Simulation summary

Compound & Symmetry & Theory & Result \\
\hline
calcium magnesium oxide Ca3MgO4 & Cmmm & r2SCAN & bulk modulus B 125 GPa \\
rhenium technetium oxide ReTcO6 & Fm-3m & r2SCAN & shortest Re–O distance 1.86 Å; shortest Tc–O distance 1.88 Å \\
SrHg intermetallic & Pm-3m & r2SCAN & optical reflectivity R at 450 nm 60 %; optical reflectivity R at 550 nm 67 %; optical reflectivity R at 633 nm 71 %; optical reflectivity R at 650 nm 72 % \\
Rh2PtCu intermetallic & I-4m2 & r2SCAN & computed bandgap 0.0 eV \\
Ca2ZnGa2 intermetallic & C2/m & r2SCAN & zinc electric field gradient (Vzz) 4.02 ×10²¹ V/m²; EFG asymmetry parameter η at the Zn site 0.09; magnitude of the Zn quadrupole coupling constant 11.9 MHz; highest pure quadrupole resonance frequency of zinc 3.55 MHz \\
strontium platinum arsenide SrPt4As6 & C2/c & HSE06 & computed bandgap 0.4 eV \\
Ga2Ba6NF & Fm-3m & r²SCAN+rVV10 & barium electric field gradient (Vzz) -10.6 ×10²¹ V/m²; EFG asymmetry parameter η at the Ba site 0.00; magnitude of the Ba quadrupole coupling constant 60.6 MHz; highest pure quadrupole resonance frequency of barium 30.3 MHz; gallium electric field gradient (Vzz) 0.00 ×10²¹ V/m²; nitrogen electric field gradient (Vzz) 0.00 ×10²¹ V/m² \\
barium calcium cadmium bromide BaCa2CdBr8 & P2/m & r²SCAN+rVV10 & electron DOS effective mass 0.57 m0; electron effective density of states (Nc) at 300 K 1.1e+19 per cm³; E_CB2 − E_CB1 1.43 eV; hole effective mass mp* 5.6 m0; m*_DOS,h 8.2 m0; NV (300 K) 5.9e+20 per cm³ \\